First-principles data

Calculations on rhombohedral LaAg3S3 [No. 148] (carriers: electrons) with HSE06 with spin-orbit coupling where it matters, at 300 K yield a density-of-states mass of the electrons in HSE06 of 0.27 mₑ. Calculations on tetragonal Ag2ZnSnS4 (AZTS) [No. 121] with r²SCAN+rVV10 yield a calculated least direct gap of 0.64 eV. Calculations on orthorhombic AgZnGaTe3 [No. 21] with r²SCAN+rVV10 yield a bulk modulus of 50 GPa. Calculations on Sc2Ni3Ge5 [Ibam] with r²SCAN yield a formation energy of -0.51 eV per atom.